DFT results

[r2SCAN+rVV10//rev-vdW-DF2] bond scission of adsorbed CHCO that gives CHC* and O* on molybdenum (110) (remark: not checked against measurements): ΔE of reaction with adsorbates at infinite separation = -2.12 eV
[optB88-vdW//rev-vdW-DF2] scission of a ring bond in cyclo[C(C)CCHCHCH]*, yielding CCHCHCHCC*, on Ru(0001) (remark: not checked against measurements): ΔE of reaction with adsorbates at infinite separation = -0.42 eV
[r2SCAN+rVV10//rev-vdW-DF2] the reaction IrCp(CO)2* → IrCp(CO)* + CO* on Ir(211) (remark: this method puts whole depositions too far uphill; a pose with a barely broken bond is lower): ΔE of reaction with adsorbates at infinite separation = -0.86 eV
[r2SCAN+rVV10//rev-vdW-DF2] reaction Rh(Me-amd)(CO)2* + O* → Rh(Me-amd)(CO)* + CO2* on Rh(111), Me-amd: N,N'-dimethylacetamidinate (remark: this method puts whole depositions too far uphill; the slab's lower magnetic state isn't used): ΔE of reaction with adsorbates at infinite separation = 0.71 eV
[HSE06-D3(BJ)//r2SCAN+rVV10] model of the native oxide film on cobalt, wurtzite CoO(0001) with bridging OH at a surface density of 5.7 nm⁻², reaction MoCl5 → MoCl4* + Cl* at a full inhibitor layer of acetic acid (bound by AcOH + OH* → C2H3O2* + H2O; 5.7 per nm²), supercell area of 1.40 nm² (remark: not checked against measurements; a surface atom is drawn up, over an unknown barrier; its electronic state is in doubt): reaction energy from the separated reactants to the adsorbed products = -0.77 eV
[HSE06-D3(BJ)//r2SCAN+rVV10] amorphous SiO2 film surface with an areal OH density of 4.1/nm², reaction PhSH → SPh* + H* (by S-H scission, opening one of the surface's Si-O bonds; PhSH = benzenethiol), supercell area of 1.45 nm² (remark: not checked against measurements; one patch of a glass that a learned potential made; the slab has a lower form): reaction energy from the separated reactants to the adsorbed products = -0.07 eV
[rev-vdW-DF2] surface dissociation step RhF5* + * → RhF4* + F* on Al/Rh-terminated RhAl(110) (remark: this method puts whole depositions too far uphill): ΔE of reaction with adsorbates at infinite separation = -1.76 eV
[r2SCAN+rVV10//rev-vdW-DF2] the reaction Si2H6* → SiH3SiH2* + H* on Si-terminated CoSi2(111) precovered with 3.6 CO per nm², 1.12 nm² cell (remark: not checked against measurements): ΔE of reaction with adsorbates at infinite separation = -0.73 eV
[rev-vdW-DF2] C–C bond cleavage in star-shaped C4* to give CCC* + C* on the Al-terminated RuAl(100) surface, star-C4: three bare carbon atoms around a fourth (remark: not checked against measurements): ΔE of reaction with adsorbates at infinite separation = -1.18 eV
[optB88-vdW//rev-vdW-DF2] bond scission of adsorbed CF2C(O)CCO that gives CFC(O)CCO* and F* on copper (111) (remark: not checked against measurements): ΔE of reaction with adsorbates at infinite separation = -0.17 eV
[RPBE//rev-vdW-DF2] reaction HBr* → Br* + H* on Si-terminated C54-TiSi2(111) precovered with 18.4 Si per nm², A = 1.36 nm² (remark: not checked against measurements; the surface itself rearranges; the layer rearranges into a lower form than its reference; an adsorbed state may be short-lived; the layer is metastable): ΔE of reaction with adsorbates at infinite separation = -1.82 eV
[optB88-vdW//rev-vdW-DF2] surface dissociation step SiCl2I2* + * → SiCl2I* + I* on Ni/Si-terminated NiSi(111) (remark: not checked against measurements): ΔE of reaction with adsorbates at infinite separation = -1.71 eV